Calculated properties

Crystal  Case  Method  Remark  O 1s XPS binding energy referred to the vacuum level of the surface before adsorption and calibrated to a single measured peak [eV]  ΔBE(O 1s) vs. the substrate peak [eV]
hydroxylated α-cristobalite SiO2(101) (single silanols, 4.9 OH/nm²)  O atom (in C6H17HfN2O2; bonded to H, O and Hf; donating an H bond to O) of the adsorbed product of the step O-Hf(NEtMe)3* + H2O2 → O-Hf(NEtMe)2(OOH)* + HNEtMe (earlier: Hf(NEtMe)4 binds at O-H and loses NEtMe as HNEtMe), θ = 0.61 nm⁻²  HSE06 ΔSCF on r²SCAN+rVV10 geometries  its lab check passed, but had no case like this; the product may have lower forms; less sure, as electrons probably drifted into a level that the hole pulls down  539.18  1.23